First-principles data

film of TaCr2 on InP (100) / r2SCAN with HSE06 band edges (remark: this method failed its lab check) / barrier height ΦBn 0.51 eV / barrier height ΦBp 0.83 eV